Computed values

Ru2Al3 in I4/mmm, Ge substituting for Ru, 1 in 10
functional: r2SCAN-L
remark: doubtful: it includes the strain energy of another functional's geometry
substitution energy: 2.8 eV

ordered Mg0.4Cd0.4Zn0.2Te in Cm, No. 8, Sb(Te) center (site 1 of 5), 1 in every 15 substituted
functional: PET-OMat-S (machine-learned potential)
substitution energy: 1.9 eV

TiCu2Al in Fm-3m, Ni substituting for Cu, 1 in 16
functional: DFT-r2SCAN
substitution energy: -0.7 eV

Sn3Cu4AgNi4 in Cm, No. 8, Bi(Sn) center (next to 2 Ag, 6 Cu and 4 Ni), 1 in every 9 substituted
functional: r2SCAN+SOC
remark: doubtful: it includes the strain energy of another functional's geometry
substitution energy: 1.3 eV